Relaxed structures from a DFT study of the reaction NiCl2* → NiCl* + Cl* on Al/Ni-terminated NiAl(110) precovered with 3.2 CH3CH(CH2)CH3 per nm²

They can include metastable forms and reference structures, such as a clean host or a free molecule. Learned potentials proposed many of the starting structures, and made any amorphous part.

A slab (Al32C12H27Ni32), relaxed in rev-vdW-DF2 with the first 32 atoms held:
103
Lattice="9.9787 0 0 -3.3262 9.408 0 0 0 25" pbc="T T F"
Ni 0 0 6
Al 2.495 0 6
Ni 4.989 0 6
Al 7.484 0 6
Al -0.832 2.352 6
Ni 1.663 2.352 6
Al 4.158 2.352 6
Ni 6.652 2.352 6
Ni -1.663 4.704 6
Al 0.832 4.704 6
Ni 3.326 4.704 6
Al 5.821 4.704 6
Al -2.495 7.056 6
Ni 0 7.056 6
Al 2.495 7.056 6
Ni 4.989 7.056 6
Al 0.832 1.176 8.037
Ni 3.326 1.176 8.037
Al 5.821 1.176 8.037
Ni 8.316 1.176 8.037
Ni 0 3.528 8.037
Al 2.495 3.528 8.037
Ni 4.989 3.528 8.037
Al 7.484 3.528 8.037
Al -0.832 5.88 8.037
Ni 1.663 5.88 8.037
Al 4.158 5.88 8.037
Ni 6.653 5.88 8.037
Ni -1.663 8.232 8.037
Al 0.832 8.232 8.037
Ni 3.326 8.232 8.037
Al 5.821 8.232 8.037
Al 7.496 0.014 10.047
Ni 1.656 2.322 10
Al -0.812 2.365 10.02
Al 4.159 2.362 10.025
Al 5.819 4.697 10.023
Ni 8.306 4.706 10.033
Ni -3.286 9.387 10.043
Ni 5.014 0.048 10.051
Ni 6.671 2.34 10.064
Al 0.85 4.692 10.072
Ni 3.341 4.739 10.086
Ni 0.002 6.995 10.061
Ni 4.955 7.044 10.098
Al -2.489 7.052 10.064
Al 2.505 7.072 10.108
Al -0.837 9.363 10.067
Ni 3.335 1.191 11.92
Ni 8.412 1.251 11.921
Ni 5.001 3.525 11.934
Ni 6.576 5.828 11.945
Ni -0.015 3.505 11.989
Al 0.814 8.252 11.987
Ni 3.369 8.388 12.032
Al 2.48 3.464 12.064
Ni 1.626 5.85 12.054
Al 5.835 8.245 12.057
Al 0.865 1.165 12.154
Al 7.482 3.54 12.179
Al -0.857 5.851 12.174
Ni -1.689 8.126 12.15
Al 5.79 1.229 12.293
Al 4.135 5.849 12.3
H 1.814 6.078 13.876
C 6.347 0.171 14.036
C 2.928 5.868 14.011
C -1.35 7.292 14.043
H 3.685 8.672 13.951
H -0.612 6.458 14.192
H 7.065 0.911 14.444
H 3.722 1.252 14.433
H 3.045 3.731 14.44
H 6.692 6.375 14.391
H 3.247 6.794 14.516
H -0.786 8.148 14.457
H 6.357 8.861 14.634
H 1.354 8.39 14.716
C 3.05 4.693 15.001
C 7.432 6.972 14.964
H 5.231 4.663 15.051
C 1.94 9.255 15.09
C 4.304 1.005 15.34
H 0.915 4.537 15.411
C 6.742 8.239 15.462
H 4.862 1.909 15.631
C 4.382 4.765 15.746
H -1.664 5.157 15.805
C 1.861 4.655 15.965
H -2.529 8.869 16.029
H 3.593 0.765 16.148
C -2.081 6.118 16.15
H 5.895 7.999 16.124
H 4.48 5.734 16.264
H 3.301 8.002 16.277
C 2.596 8.835 16.413
H 4.459 3.971 16.505
H 1.802 5.589 16.55
H 1.947 3.814 16.672
H -1.295 6.642 16.721
H 6.484 0.274 16.842
H 7.066 5.9 16.838
H 1.838 8.523 17.151
